First-principles data

second transition state in the aqueous cleavage of the Zr-O bond of Zr(OH)3-OSi(OH)3 (a cluster model of a silicate of Zr) by HF2⁻, 3 further explicit waters, etchant at 1 mol/L, a path on which the metal first binds the new group; at this point: Zr-F forms by ωB97M-V/SMD//B3LYP-D4 -> Zr-O WBO (bond to leaving group) 0.73, intrinsic atomic orbital partial charge on the central zirconium atom 1.81 e, IAO atomic charge on the departing O atom -0.97 e, Wiberg bond index of the forming Zr–F bond 0.06
second TS in the Zr-O bond-breaking reaction of the ZrO2 model cluster Zr(OH)3-OZr(OH)3 with HF2⁻(aq), 3 further explicit waters, etchant at 1 mol/L, a path on which the metal first binds the new group; at this point: Zr-F forms by ωB97M-V/SMD//B3LYP-D4 -> Zr-O WBO (bond to leaving group) 0.86, intrinsic atomic orbital partial charge on the central zirconium atom 1.78 e, IAO atomic charge on the departing O atom -0.84 e, Wiberg bond index of the forming Zr–F bond 0.08